Computed values

HSE06 predicts that a scandium substitutional on bismuth (Sc_Bi) in rhombohedral Bi2Te3 has a distance from the Sc atom to its nearest neighbour, Te (charge 0) of 2.95 Å and a displacement of the Sc atom from the lattice site (charge 0) of 0.23 Å.